Calculated properties

With HISS+SOC, we obtain for the (110) surface of Cs2Ga2As2O (space group C2/m) (11.4 Å film) an electron affinity χ of 1.28 eV.
Calculations on Ca substituting for Sc in Sc2C (space group P-3m1) (1 in 18) with rSCAN (remark: doubtful: it includes the strain energy of another functional's geometry) yield a substitution energy E_sub of 1.30 eV.